## SiO2 (P6222)
PBE+D3(BJ) results
electron band mass: 0.52 m_0
measured: SiO2 (amorphous): electron mass = 0.5 m_e (film, tunnelling effective mass, thermally grown thin oxide, Fowler-Nordheim tunnelling)

## Ga3AlAsP2Sb (Amm2, no. 38)
r2SCAN results
electron band mass: 0.17 m_0

## Bi2ScAlO6 (P4/mmm, no. 123), external pressure of 16 GPa
r2SCAN results
electron band mass: 0.19 m_0

## PbHgS2 (P3m1, no. 156)
r2SCAN results
electron band mass: 0.22 m_0

## W3MoS7Se (P3m1, no. 156), uniaxially strained by -1.5% along [1-100]
r2SCAN results
remark: doubtful
electron band mass: 0.56 m_0

## ScGa2AlN4 (P-42m, no. 111)
PBEsol results
electron band mass: 0.27 m_0

## GeZrO4 (P-4m2)
TPSS results
electron band mass: 0.27 m_0

## Sr3ZrSn2O9 (Cmmm), +1% biaxial strain in the (010) plane
PBEsol results
electron band mass: 0.31 m_0

## Cd4HgS2Te3 (Cm, no. 8)
rSCAN results
electron band mass: 0.07 m_0

## CdHfCl6 (R-3m, no. 166)
LDA results
electron band mass: 1.22 m_0

## cubic HfO2 (Fm-3m, no. 225), external pressure of 3 GPa
WC results
electron band mass: 0.78 m_0

## ordered In0.5Ga0.5Se (P63mc, no. 186)
r2SCAN+rVV10 results
electron band mass: 0.11 m_0

## Y2SnSiO7 (Cm, no. 8), keeping the Y2GeSiO7 lattice
r2SCAN+rVV10 results
electron band mass: 0.51 m_0

## Sb2SSeI2 (P21/m, no. 11), uniaxial strain ∥ [001]: -2.4%, transverse dimensions constant
PBE+D3(BJ) results
electron band mass: 0.37 m_0

## AgLiTaNbO6 (R3), +2% uniaxial strain along [0001]
r2SCAN results
remark: doubtful
electron band mass: 1.48 m_0

## ordered Ga0.375Al0.625As (P3m1, no. 156), (11-20) plane strained biaxially by -1.2%
PBE results
electron band mass: 0.11 m_0

## Li2ZnSnS4 (Pmn21, no. 31)
PBE results
electron band mass: 0.29 m_0

## Al4TeSeS2, sheet
r2SCAN results
electron band mass: 0.44 m_0

## LaTeCl (P4/nmm), -1.2% uniaxial strain along [110]
PBEsol results
electron band mass: 0.39 m_0

## rhombohedral Al4C3
LDA results
electron band mass: 0.34 m_0

## cubic perovskite PbHfO3
revPBE results
electron band mass: 0.27 m_0

## TlPO3 (P-421c)
PBEsol results
electron band mass: 0.57 m_0

## LiGaSiO4 (C2/m), at 12 GPa
LDA results
electron band mass: 0.44 m_0

## InAlO3 (R32, no. 155), keeping the InGaO3 lattice
PBEsol results
electron band mass: 0.23 m_0

## BaSrTi2O6 (P4/mmm, no. 123), uniaxially strained by +2.4% along [100]
PBEsol results
electron band mass: 0.56 m_0

## La3Sn2N3O4 (Immm, no. 71)
PBE results
electron band mass: 0.50 m_0

## SrPbTi2O6 (Pmm2, no. 25), (010) plane strained biaxially by -2.25%
WC results
remark: doubtful
electron band mass: 0.64 m_0

## AlB7N8 (Cm, no. 8)
mBJ results
electron band mass: 1.66 m_0

## cubic CsPbBr3 (Pm-3m, no. 221)
LAK results
electron band mass: 0.25 m_0

## ordered Sn1.5Ge1.5N4 (P-6, no. 174)
PBEsol results
electron band mass: 0.16 m_0

## Y2GeSiO7 (Cm), -1.5% uniaxial strain along [001]
r2SCAN results
electron band mass: 0.49 m_0

## TaNS (C2/m, no. 12)
PBEsol results
electron band mass: 1.03 m_0